DFT results

Task: estimate the r²SCAN+rVV10 result for Fr3Al2As3 (space group P21/m).
Answer: electron occupation of the 3p subshell per aluminum atom 1.8, electron occupation of the 4s subshell per arsenic atom 1.6, barycentre of the filled part of the As 4s band referenced to the valence band edge E_v -9.72 eV, electron occupation of the 4p subshell per arsenic atom 4.3 and barycentre of the filled part of the As 4p band referenced to the valence band edge E_v -1.69 eV